Within TASK on r2SCAN geometries, F-43m GaAs containing 3.4×10²⁰ cm⁻³ of Tl_Ga defects (1.56% of Ga sites) (regularly spaced neutral dopants, constrained to the pristine r2SCAN cell, no SO coupling) (remark: not checked against measurements) is found to have a host-band free-carrier count per dopant of 0.00. Within r2SCAN on r2SCAN+rVV10 geometries, 2H-MoS2 (P63/mmc) with 6.25% of the S atoms replaced by O (2.3×10²¹ cm⁻³) (layered bulk, neutral dopants in a periodic supercell, undoped r2SCAN+rVV10 lattice parameters, without SOC) (remark: not checked against measurements) is found to have a host-band free-carrier count per dopant of 0.00.